Be1 F4 Na2 (space group Fddd, no. 70); r²SCAN; density: 2.64 g/cm³; energy above competing phases: 6 meV/atom; cohesive energy: 4.60 eV/atom [experiment: Be1 F4 Na2 (orthorhombic, Pnma): density 2.47 g/cm³ (298 K)]
Ca1 Fe1 N1 (space group P4₂/mmc, no. 131); r²SCAN; density: 3.90 g/cm³
In2 La1 Sn2 (space group P4/m, no. 83); PBE; density: 7.20 g/cm³; energy above competing phases: 110 meV/atom; cohesive energy: 3.38 eV/atom; states at Fermi level: 0.58 per eV per atom
B2 K3 Nb3 O12 (space group P31m, no. 157); r²SCAN; density: 3.82 g/cm³; energy above competing phases: -12 meV/atom; cohesive energy: 6.16 eV/atom
Ba3 Ho4 O9 (space group P6̄, no. 174); r²SCAN; density: 7.35 g/cm³; energy above competing phases: 118 meV/atom
C1 Gd4 N4 Th1 (space group I4/mmm, no. 139); r²SCAN; density: 9.55 g/cm³; energy above competing phases: 29 meV/atom; cohesive energy: 6.36 eV/atom; states at Fermi level: 0.14 per eV per atom
MnWO4 (space group I41md); r²SCAN+U; density: 7.17 g/cm³ [experiment: MnWO4 (huebnerite, P2/c): density 7 g/cm³]
Ni3 O8 Pt1 Rb3 (space group C2/m, no. 12); r²SCAN+U; density: 6.17 g/cm³; energy above competing phases: 75 meV/atom; states at Fermi level: 0.02 per eV per atom
Ba2 Gd1 O6 Ta1 (space group Fm3̄m, no. 225); r²SCAN; density: 7.61 g/cm³; energy above competing phases: -67 meV/atom; cohesive energy: 6.73 eV/atom
K1 O5 P1 Tc1 (space group Pna2₁, no. 33); r²SCAN; density: 3.68 g/cm³; energy above competing phases: -41 meV/atom; cohesive energy: 5.28 eV/atom
Co2VO5 (space group C2/c); r²SCAN+U; density: 4.35 g/cm³
Na1 O5 V2 (space group Pmmn, no. 59); r²SCAN+U; density: 3.50 g/cm³; energy above competing phases: -4 meV/atom [experiment: Na1 O5 V2 (α', Pmn21): density 3.47 g/cm³ (X-ray density from lattice constants)]
Au1 Gd1 (space group Immm, no. 71); r²SCAN; density: 12.05 g/cm³; energy above competing phases: 54 meV/atom; cohesive energy: 4.55 eV/atom
Be1 Ru2 (space group Fddd, no. 70); LDA; density: 10.52 g/cm³; states at Fermi level: 0.95 per eV per atom
Ga2 Sn3 Ti15 (space group Cm, no. 8); PBE; density: 5.79 g/cm³; cohesive energy: 4.99 eV/atom; states at Fermi level: 1.02 per eV per atom
Os4 Ta2 W3 (space group I4/mmm, no. 139); r²SCAN; density: 19.74 g/cm³; cohesive energy: 7.97 eV/atom; states at Fermi level: 0.74 per eV per atom